Computed values

amorphous InGaZnO4 quenched at 3 K/ps, Zn atom (bonded to 4 O at 1.94 to 1.97 Å), non-defective cell, melt-quench realization 2 by HSE06 on r2SCAN geometries (remark: such values missed their lab check; a learned potential made the glass) → quadrupole coupling C_Q of ⁶⁷Zn -13.5 MHz